With PET-OMat-S (machine-learned potential), we obtain for In2AlN3 (Cmc21) (-1.6% biaxial strain in the (100) plane) a strain-induced change in total energy of 5.849 meV atom⁻¹ and an avg. in-plane stress (+ = tension) of -4.199 GPa. With SevenNet-0 (machine-learned potential), we obtain for a 2D sheet of BiSb3Se6 (+2.25% equibiaxial in-plane strain) a strain-induced change in total energy of 4.160 meV atom⁻¹ and an average in-plane stress σ2D (+ tensile, − compressive) of 0.907 N/m. With MACE-MPA-0 (machine-learned potential), we obtain for Mg2GeSnO6 (Cc) (+1.5% biaxial strain in the (100) plane, other dimensions held) a strain-induced change in total energy of 3.295 meV atom⁻¹ and an avg. in-plane stress (+ = tension) of 2.551 GPa. With PBE+D3(BJ), we obtain for VBiC2 (P63mc) (ε_biax = +2.4% in the (0001) plane, all other strains zero) a strain-induced change in total energy of 16.59 meV atom⁻¹ and an avg. in-plane stress (+ = tension) of 6.495 GPa. With MACE-MPA-0 (machine-learned potential), we obtain for Ni2CoSi6 (Immm) (under biaxial strain of -1.5% in the (001) plane) a strain-induced change in total energy of 5.680 meV atom⁻¹ and an avg. in-plane stress (+ = tension) of -4.730 GPa. With PBEsol, we obtain for CuLiS2 (Pnnm) (under biaxial strain of -3% in the (010) plane) a strain-induced change in total energy of 10.18 meV atom⁻¹ and an avg. in-plane stress (+ = tension) of -3.385 GPa. With MACE-MPA-0 (machine-learned potential), we obtain for Ge2Si2C (R3m) (ε_biax = -3% in the (0001) plane, all other strains zero) a strain-induced change in total energy of 17.82 meV atom⁻¹ and an avg. in-plane stress (+ = tension) of -5.872 GPa. With rigid-ion Morse (force field), we obtain for NiO (R-3m) (-1.5% uniaxial strain along [11-20]) a strain-induced change in total energy of 1.965 meV atom⁻¹ and a σ_uniaxial (tensile > 0) of -4.576 GPa. Calculations on Mg2AsCl (R3m) (under biaxial strain of +3% in the (0001) plane) with PBEsol yield a strain-induced change in total energy of 10.96 meV atom⁻¹ and an avg. in-plane stress (+ = tension) of 2.175 GPa. With PBEsol, we obtain for CuAu-ordered GaAlN2 (P-4m2) (+3% shear strain between [110] and [001]) a strain-induced change in total energy of 4.999 meV atom⁻¹ and a shearing stress (τ) of 4.896 GPa. Calculations on tungsten disulfide (P63/mmc) (ε_biax = -3% in the (0001) plane, all other strains zero) with LDA yield a strain-induced change in total energy of 33.68 meV atom⁻¹ and an avg. in-plane stress (+ = tension) of -10.96 GPa. With MACE-MPA-0 (machine-learned potential), we obtain for spinel tricobalt tetrasulfide (ε_biax = +2.25% in the (001) plane, all other strains zero) a strain-induced change in total energy of 11.96 meV atom⁻¹ and an avg. in-plane stress (+ = tension) of 5.560 GPa. Calculations on RuCo (P3m1) (-0.8% uniaxial strain along [0001]) with MACE-MPA-0 (machine-learned potential) yield a strain-induced change in total energy of 0.982 meV atom⁻¹ and a σ_uniaxial (tensile > 0) of -3.132 GPa. Calculations on VTi4CN4 (R3m) (under biaxial strain of -0.75% in the (0001) plane) with SevenNet-l3i5 (machine-learned potential) yield a strain-induced change in total energy of 1.402 meV atom⁻¹ and an avg. in-plane stress (+ = tension) of -3.154 GPa. With MACE-MPA-0 (machine-learned potential), we obtain for In7P3Sb4 (Imm2) (uniaxial [100] strain of +1%, laterally clamped) a strain-induced change in total energy of 0.802 meV atom⁻¹ and a σ_uniaxial (tensile > 0) of 0.805 GPa. With PET-OMAD-S (machine-learned potential), we obtain for PbSi2Ge3 (C222) (under biaxial strain of +1.5% in the (010) plane) a strain-induced change in total energy of 2.802 meV atom⁻¹ and an avg. in-plane stress (+ = tension) of 1.192 GPa. Calculations on Ge4Si (C2/m) (-1.6% biaxial strain in the (100) plane) with Tersoff (force field) yield a strain-induced change in total energy of 6.520 meV atom⁻¹ and an avg. in-plane stress (+ = tension) of -3.033 GPa. Calculations on 4H-tin diselenide (under biaxial strain of -1.5% in the (0001) plane) with MACE-MPA-0+D3(BJ) (machine-learned potential) yield a strain-induced change in total energy of 4.449 meV atom⁻¹ and an avg. in-plane stress (+ = tension) of -1.882 GPa. Calculations on NbVCN (P3m1) (under biaxial strain of -1.5% in the (0001) plane) with PET-OMat-S (machine-learned potential) yield a strain-induced change in total energy of 7.931 meV atom⁻¹ and an avg. in-plane stress (+ = tension) of -8.773 GPa. Calculations on delta-SnAu (+2% [11-20] uniaxial strain) with LAK (remark: doubtful) yield a strain-induced change in total energy of 0.939 meV atom⁻¹. With PBEsol, we obtain for ordered Sn1.5Si1.5N4 (Pm) (under biaxial strain of +1.2% in the (010) plane) a strain-induced change in total energy of 3.825 meV atom⁻¹ and an avg. in-plane stress (+ = tension) of 3.987 GPa. Calculations on ordered W0.5Mo0.5 (Cmme) (under biaxial strain of -0.8% in the (001) plane) with SevenNet-0 (machine-learned potential) yield a strain-induced change in total energy of 1.325 meV atom⁻¹ and an avg. in-plane stress (+ = tension) of -1.748 GPa. With PET-OMat-S (machine-learned potential), we obtain for NiAs-type chromium monotelluride (shear strain of +3.6% between the [1-100] and [0001] directions) a strain-induced change in total energy of 2.467 meV atom⁻¹ and a shearing stress (τ) of 0.951 GPa. Calculations on SnTiPbBaO6 (P42/mmc) (-0.8% [001] uniaxial strain) with CHGNet 0.3.0 (machine-learned potential) yield a strain-induced change in total energy of 0.446 meV atom⁻¹ and a σ_uniaxial (tensile > 0) of -1.310 GPa.